First-principles data

Formula; Space group; Case; Functional; Remark; Result
bilayer of WSSe (S-W-Se from the bottom) on WSSe (Se-W-S from the bottom) sliding from AbA BcB to AbA CaC stacking; -; under a vertical pressure of 2 GPa, sites lettered from the bottom, anions in capitals; optB86b-vdW; "the same calculation in r2SCAN+rVV10 missed its lab check; sensitive to the choice of valence shells"; shear soliton width (Frenkel-Kontorova model) 3.13 nm
cluster of 5 platinum atoms on hydroxylated monoclinic HfO2(-111) with terminal and bridging OH densities of 2.3 and 2.3 per nm²; -; lowest form found, unreacted with the surface; rev-vdW-DF2; "the same calculation in r2SCAN+rVV10 missed its lab check; rests on an intact structure that is metastable against reacting with the surface; the flat form isn't level"; energy required to break up into separate 3- and 2-atom clusters on the surface 2.34 eV
amorphous phase of In-Ga-Zn-O with 3:1:1 cation stoichiometry; -; "O atom (bonded to 2 In and 1 Ga; 3.56 Å from the defect) at an O vacancy (charge +2; the missing O was bonded to 3 In and 1 Zn; nearest metals In at 2.5 Å, In at 2.6 Å, Zn at 2.7 Å, In at 2.9 Å and In at 3.4 Å)"; LAK on r²SCAN geometries; "such values missed their lab check; a learned potential made the glass"; ¹⁷O quadrupolar coupling constant C_Q 5.85 MHz
amorphous In-Ga-Zn oxide (In:Ga:Zn = 3:2:1); -; "Ga atom (bonded to 5 O; 4.00 Å from the defect) at interstitial H (charge -1; as a hydroxyl; nearest metals Ga at 2.4 Å, In at 2.5 Å, In at 2.8 Å, In at 3.0 Å and In at 3.6 Å)"; r²SCAN; "not checked against measurements; a learned potential made the glass; it may ionize in a larger cell; metals trap two of the electrons, and in HSE06 such forms are almost never as stable as charge +1; without the cell's charged background, about 0.2 eV higher per unit of positive charge; with the core hole its sign may differ"; "Ga 1s BE shift (initial state only) vs. mean Ga BE of the defect-free film -0.26 eV; change in the atom's initial-state Ga 1s binding energy on introducing the defect -0.36 eV"
cubic Ag; Fm-3m; in shear on (110) along [001], other stresses relaxed; r²SCAN; -; minimum acoustic wave modulus ρv_min² (14% shear strain) 0.2 GPa
rutile GeO2; P42/mnm; nearest-neighbor v_O–Ga_Ge pair, charge 0, spin 1/2, about Cs symmetry, nucleus: Ge with 5 O at 1.86 to 1.93 Å, with the most spin; PBEsol on HSE06 geometries; "this charge is never the stable one; the isotropic part lacks core polarization"; "a_iso(⁷³Ge) -385 MHz; b(⁷³Ge) (hyperfine tensor with A∥ = a + 2b) -9.21 MHz"
cubic Y2O3; Ia-3; nearest-neighbor H_i–N_O pair, charge +1, spin 1/2, about C1 symmetry, nucleus: H with 1 N at 1.04 Å and 3 Y at 2.43 to 2.66 Å, part of the defect, 1.04 Å from the atom with the most spin; r²SCAN on HSE06 geometries; this charge is never the stable one; "isotropic component of the ¹H hyperfine tensor -44.7 MHz; ¹H anisotropic hyperfine constant b (A∥ = a + 2b) 23.6 MHz; Voronoi spin population of the atom 0.040 electrons"
rhombohedral perovskite LaAlO3; -; Ru_i center, in the lowest form on its migration path; r²SCAN; "rough, as the host's stress is far from linear; a rival form or path lies close; depends on the cell's size; not checked against measurements"; "trace of the relaxation volume tensor for q = +1, EF at the VBM 20.6 Å³; defect relaxation volume in charge state +1 at EF = E_CBM 19.6 Å³"
SiO2/Si0.75Ge0.25(001) strained to Si; -; "Si atom (bonded to 4 Si at 2.37 to 2.61 Å; 2.1 Å from the defect's centre; 6.6 Å into the Si0.75Ge0.25 from the interface) at a Ge vacancy (charge -2; 7.7 Å into the Si0.75Ge0.25 from the interface) in a stack"; r²SCAN ΔSCF on HSE06 geometries; "atoms' shifts narrowly missed their lab check; one small model of the interface; the alloy is an ordered stand-in; the frozen core made Si's shifts 12% too large in test molecules"; Si 2p binding energy shift with respect to the same atom without the defect -0.92 eV
SiHF3 adsorbed on Co/Si-terminated CoSi2(110); -; -; rev-vdW-DF2; this method missed its lab check; "adsorbate binding energy (negative = attractive) -0.22 eV; reaction energy to form it from the gases HF, SiH4 and H2 -4.13 eV"
HO2⁻ cleavage of the Si–N bond in Si(OH)2F–NHSiH3 (Si3N4 cluster model) in aqueous solution, without O–O bond scission; -; 3 further explicit waters, etchant at 1 mol/L, associative path; LC-ωPBE-D3(BJ)/SMD//B3LYP-D4; "this method missed its lab check; in ωB97M-V/SMD it lies below a neighboring minimum, so is no barrier from that side"; G_rel of the 2nd TS (H transfer, 25 °C, reference: reactants at infinite separation) 5.1 kJ/mol
reactant-side complex (gas-phase protolysis, SiHCl2OH + H2O → SiHCl(OH)2 + HCl); -; singlet; PBE0-D3(BJ)//ωB97X-D3(BJ); not checked against measurements; enthalpy at 298 K with respect to the infinitely separated reactants -30.1 kJ/mol
wurtzite AlN; P63mc; nearest-neighbor v_Al–S_N pair, charge 0, spin 1, about Cs symmetry, nucleus: N with 4 Al at 1.89 to 1.90 Å, 2.9 Å from the atom with the most spin, mean of 2 alike, the higher in isotropic coupling's size of 2 such; HSE06; -; spin-up minus spin-down p occupation in the atom's PAW sphere 0.028 electrons
subsurface Cl migration toward the (110) surface of Rh; -; 1.6 Cl atoms/nm², from its most stable site 2.15 to 4.3 Å deep to that on the surface; rev-vdW-DF2 + harmonic transition-state theory; "not checked against measurements; metastable, as a structure with a displaced host atom lies over 1 eV lower; a lower route may have been missed"; "decimal logarithm of the rate constant k in reciprocal seconds at 200 °C 10.5; decimal logarithm of the rate constant k in reciprocal seconds at 300 °C 10.9; decimal logarithm of the rate constant k in reciprocal seconds at 400 °C 11.2"
amorphous SiOₓ with x = 1.75 (modelled as Si40O70); -; one He atom, at one cell's bottleneck, in a ring of 8 Si and 7 O atoms, centred 2.25 Å from the nearest atom of the undisturbed glass, closest contact He to O 2.35 Å, at the transition state; r²SCAN+rVV10; the glass is a bond-switching model; "Bader effective charge of helium -0.02 e; maximum displacement magnitude among the glass matrix atoms 0.11 Å; glass strain energy 0.04 eV"
Cl-covered Ge(001)-2×1; -; "reaction Si2H6(g) + Cl* → SiH3* + SiH3Cl(g) (exchange with a surface group; the two bonds swap partners) at a surface Sn atom next to Ge, 2.56 nm² cell"; r²SCAN+rVV10; -; formed Si-Sn bond length in the final state (FS) 2.59 Å